{"formula": "2×1-reconstructed Si(001) with rebonded SB steps, otherwise H-terminated", "case": "reaction SiHCl3(g) → SiHCl2* + Cl* (dissociative adsorption) at the two atoms of the upper terrace's last dimer (bare Si and bare Si), 4.73 nm² surface cell", "xc": "HSE06-D3(BJ)//r2SCAN+rVV10", "remark": "not checked against measurements; a bare dimer is flat rather than buckled in some state", "adsorption energy prior to reaction, negative for binding [eV]": -0.50, "ΔE_rxn from the separated reactants to the product [eV]": -2.53}
{"formula": "hydroxylated α-quartz SiO2(0001) surface with a geminal silanol density of 9.7 OH/nm²", "case": "etch step (*O)2Si(OH)2 + SF4(g) → (*O)2SiF(OH) + SF3(OH)(g) (SF4 replacing OH), 1.44 nm² surface cell", "xc": "r2SCAN+rVV10", "remark": "not checked against measurements", "pre-reaction adsorption energy, negative for a bound state [eV]": -0.33, "reaction energy from the separated reactants to the separated products [eV]": -0.29, "most favorable ΔEr among the sites examined, with reactants and products both at infinite separation [eV]": -0.39, "E(adsorbed products) − E(separated reactants) [eV]": -0.26, "energy of the desorbed gaseous product relative to its adsorbed state [eV]": -0.03}
{"formula": "clean Si(001)-2x1, one subsurface Ge just under the site", "case": "reaction AsH3(g) → AsH2* + H* (dissociative adsorption) at the two atoms of one dimer (bare Si and bare Si), 2.36 nm² surface cell", "xc": "HSE06-D3(BJ)//r2SCAN+rVV10", "remark": "not checked against measurements", "adsorption energy prior to reaction, negative for binding [eV]": -1.22, "ΔE_rxn from the separated reactants to the product [eV]": -2.62}